First-principles data

When NaGeSbO5 in #15 is calculated with DFT-r2SCAN, the average electron effective mass is 0.38 m₀.

We ran DFT-r2SCAN on In3AsSe3 in #156 and found that its average electron effective mass is 0.10 m₀.

We ran DFT-r2SCAN on InTeI in #36 and found that its average electron effective mass is 0.22 m₀.

When CsRbAsP2 in #69 is calculated with DFT-r2SCAN, the average electron effective mass is 0.97 m₀.

We ran r2SCAN+rVV10 on RaAg2GeSe4 in #23 and found that its average electron effective mass is 0.41 m₀.

When LaI5 in #11 is calculated with r2SCAN+rVV10, the average electron effective mass is 1.46 m₀.

We ran r2SCAN+rVV10 on BiMg3Br3 in #221 and found that its average electron effective mass is 0.28 m₀.

We ran DFT-r2SCAN on MnGeP2 in #122 and found that its average electron effective mass is 0.75 m₀.

We ran DFT-r2SCAN on SrTeO4 in P2/c and found that its average electron effective mass is 0.57 m₀.

When Ba2MgTeO6 in Fm-3m is calculated with r2SCAN+rVV10, the average electron effective mass is 0.38 m₀.

We ran DFT-r2SCAN on AgAu2Br3 in #67 and found that its average electron effective mass is 0.50 m₀.

We ran r2SCAN+D4 on GeSe in #62 and found that its average electron effective mass is 0.27 m₀.